monoclinic HgSb2F8 (C2/m, monoclinic) by AK13 => one-third of the trace of the high-frequency dielectric tensor 2.681, n_avg (long-wavelength limit, mean over directions) 1.637
rhombohedral NbLu2KO6 (R3, rhombohedral) by r2SCAN (remark: without LO-TO splitting) => ω_max(Γ) 701 cm^-1